Calculated properties

CrSi2 in I4/mmm, tetragonal was studied in r2SCAN, where its energy of formation equals -0.27 eV/atom. As measured, CrSi2 (hexagonal, P6222) has a formation enthalpy of -0.3472 eV/atom (298 K).

Within r2SCAN+rVV10, AuLuSe5Zn3 in P3m1, trigonal is found to have a volume of 23.4 Å³/atom.

Within r2SCAN+rVV10, Mo2SSe3 in P-6m2, hexagonal is found to have a net moment of 0.00 μB/atom.

HfSe3Tl2 in C2/m, monoclinic was studied in r2SCAN, of the electrons alone, at long wavelengths, where its birefringence equals 0.124 and its refractive index equals 3.150.

Within HSE06, La3NOSe2 in C2/m, monoclinic is found to have a volume of 24.3 Å³/atom.

Within PBEsol, Reuss's bound at 300 K, B4Zr3 in Immm, orthorhombic is found to have a Reuss bulk modulus at 300 K by PBEsol of 196.4 GPa.

TlGa(SO4)2 in P321 was studied in HSE06, where its calculated band gap equals 6.31 eV.

Within HSE06, AsBCd3O3 in R3c, rhombohedral is found to have a calculated band gap of 1.63 eV.

Within r2SCAN, from the optical spectrum, Cd5HgLi2Mg2 in R-3m, rhombohedral is found to have a plasma energy of the free electrons of 6.93 eV.

Cl2IK in R-3m, rhombohedral was studied in PBE, where its density equals 2.27 g/cm³, its energy above competing phases equals 19 meV/atom and its cohesive energy equals 2.37 eV/atom.

Within r2SCAN, Al3B4O12Tm in R32, rhombohedral is found to have a density of 4.53 g/cm³ and an energy above competing phases of -15 meV/atom.

Within r2SCAN, Zn2(SO4)S in C2/m is found to have a calculated band gap of 3.76 eV.

LiSbS2 in Cc was studied in HSE06, where its calculated band gap equals 1.14 eV.

GeSb in P-3m1, trigonal was studied in r2SCAN+rVV10, from the optical spectrum, where its plasma energy of the free electrons equals 8.14 eV.

Within r2SCAN, La3Sb in Cmcm, orthorhombic is found to have a volume of 35.2 Å³/atom.

Within HSE06, InAl(BO3)2 in R-3 is found to have a net moment of 0.00 μB/atom.

Within r2SCAN, PbS4Tl2Zr in C2/c, monoclinic is found to have a hole mass in the heaviest direction of 0.65 mₑ, a holes' distance to the next band at their edge of 0.94 eV, an electrons' least distance to the next band, among the states near their edge of 0.47 eV, a holes' least distance to the next band, among the states near their edge of 0.68 eV and a mean mass of the heavier carrier of 0.41 mₑ.

Within at 0 K, r2SCAN+rVV10, ClLaO2Pb in I4mm, tetragonal is found to have a largest clamped Pockels coefficient r of 3.79 pm/V, a largest clamped n³r of 33.7 pm/V and a clamped n³r over the permittivity along the field in the best direction of 3.69 pm/V.

BaRh3Zn2 in P6/mmm was studied in r2SCAN, where its net moment equals 0.00 μB/atom.

Within r2SCAN, HgLi2Sn in Fm-3m, cubic is found to have a volume of 18.6 Å³/atom.

BrLaO2Pb in Cmcm, orthorhombic was studied in HSE06, where its energy of formation equals -2.31 eV/atom.

Na4Sb3Sn in Amm2, orthorhombic was studied in r2SCAN+rVV10, from the optical spectrum, where its plasma energy of the free electrons equals 2.94 eV.

AcHO in R-3m was studied in HSE06, where its calculated least direct gap equals 4.84 eV.

Ca2GaAlSi2 in Imm2 was studied in PBEsol, harmonic, where its lowest optical phonon at Γ (negative if imaginary) by PBEsol equals 72 cm⁻¹, its highest phonon at Γ without the LO shift by PBEsol equals 422 cm⁻¹, its lowest phonon among the waves that double the cell (negative if imaginary) by PBEsol equals 34 cm⁻¹, its most imaginary phonon (negative, or 0 if there is none) by PBEsol equals 0 cm⁻¹, its top of the phonon spectrum by PBEsol equals 431 cm⁻¹ and its mean phonon frequency by PBEsol equals 202 cm⁻¹.